DFT results

Formula	Symmetry	Case	Functional	DOS within ~0.4 eV of E_F [states/eV per atom]
SrCu2O3	Pmmn	La(Sr), 1 of 8 replaced	r2SCAN meta-GGA	0.307
NaAgSc2Te2Se2	P4/mmm	Zn(Ag), 1 of 4 replaced	DFT-LDA	0.283
Nb6AlSiC4	P-6m2	Pb(Al), 1 of 4 replaced	GGA-PBE	0.425
ZrN (zirconium(III) nitride)	I4/mmm	C(N), 12.5% C doping, -0.75% biaxial strain in the (001) plane	GGA-PBE	0.312
MoTe2	P21/m	In substituting for Mo (site 1 of 2), 25% In	rev-vdW-DF2	0.521
NbRu3	P4/mmm	(001) biaxial strain, ε_∥ = -1.6%	r2SCAN meta-GGA	1.032
WTiO4	Cm	-	GGA-PBEsol	0.226
Ba2NbTiO6	P4/mmm	Cs(Ba), 1 of 6 replaced	GGA-PBEsol	0.174
WC-type tungsten mononitride	-	-	DFT-LDA	0.486
Ge3C	P3m1	neutral Ge(C) (site 1 of 2), supercell of 32 atoms	GGA-PBE	0.140
Ta2W2GeSi7	Imm2	-	TPSS	0.265
Hf2SSe2Te	P3m1	neutral Se(Te), supercell of 24 atoms	revPBE+SOC	0.164